HfGe3O8 in P-1, No. 2 (P-1 order with 46% unlike pairs) was studied in PBEsol0 (remark: doubtful: it includes the strain energy of another functional's geometry), where its energy per atom referenced to the P2 atomic arrangement equals -0.768 meV/atom.